Calculated properties

## reaction Rh(C2H4)2(acac)* → Rh(C2H4)(acac)* + C2H4* on Rh(100), acac: acetylacetonate
harmonic transition-state theory on optB88-vdW//rev-vdW-DF2 results
remark: the same calculation in rev-vdW-DF2 missed its lab check on barriers; DFT didn't follow the whole path
log10 of the forward rate constant in s⁻¹ (200 °C): 12.0
log10 of the forward rate constant in s⁻¹ (300 °C): 12.2
log10 of the forward rate constant in s⁻¹ (400 °C): 12.4
log10 of the backward rate constant in s⁻¹ (300 °C, per site at unit coverages): 2.6
log10 of the reaction probability per collision from the gas (300 °C): 0.0